Simulation summary

r2SCAN gives HfVO4F [C2/m, #12] a modulus of elasticity in shear of 41.4 GPa, a Young's modulus E of 113 GPa, a Poisson coefficient of 0.36, a crystal density of 5.58 g/cm3, a bulk modulus (K) of 133 GPa and a universal elastic anisotropy (AU) of 4.2.
r2SCAN predicts that Hf2Be17 [R-3m] has a modulus of elasticity in shear of 157 GPa, a Young's modulus E of 338 GPa, a Poisson coefficient of 0.08, a crystal density of 4.83 g/cm3, a bulk modulus (K) of 134 GPa and a universal elastic anisotropy (AU) of 0.01. In experiments on Hf2Be17 (R-3m), the density is 4.78 g/cm³ (rhombohedral, X-ray density).
r²SCAN+rVV10 predicts that C9H9ClO3 [P21, #4] has a modulus of elasticity in shear of 4.7 GPa, a Young's modulus E of 12.4 GPa, a Poisson coefficient of 0.33, a crystal density of 1.55 g/cm3, a bulk modulus (K) of 11.5 GPa and a universal elastic anisotropy (AU) of 3.9.
r2SCAN predicts that the Cu-Zn compound CuZn4 [I4/m, #87] has a modulus of elasticity in shear of 29.2 GPa, a Young's modulus E of 80.4 GPa, a Poisson coefficient of 0.38, a crystal density of 8.12 g/cm3, a bulk modulus (K) of 108 GPa and a universal elastic anisotropy (AU) of 0.32.